Simulation summary

BN (F-43m), Cr on B's site, charge 0, spin 3/2, about C2v symmetry / DD-PBE0 on HSE06 geometries / total boron spin population: 0.18 electrons / total chromium spin population: 2.64 electrons / total nitrogen spin population: 0.17 electrons